Computed values

Within revTPSS, hauerite (MnS2) (Pa-3) is found to have a Mn spin moment of 4.05 Bohr magnetons. In experiments on it, the ordered moment is 5 μB (pyrite, for Mn).